* Ti2SbSe2 (R-3m, no. 166): r²SCAN+rVV10 mean Bader basin volume (Ti) 10.8 Å³, mean Bader basin volume (Sb) 30.2 Å³, mean Bader basin volume (Se) 29.8 Å³